DFT results

Crystal & Space group & Theory & Mean distance from Au to its 6 nearest neighbours [Å] \\
\hline
triclinic Sr₈Pt₂PdAu & P-1 & PBEsol & 3.063 \\